{"compound": "CuNiSe2S2", "space_group": "P2/m", "method": "PET-OMat-S (machine-learned potential)", "bulk modulus B [GPa]": 79}
{"compound": "sphalerite-type cadmium selenide", "expt.": "CdSe (P63mc): bulk modulus 55 GPa", "method": "PBE+D3", "bulk modulus B [GPa]": 50}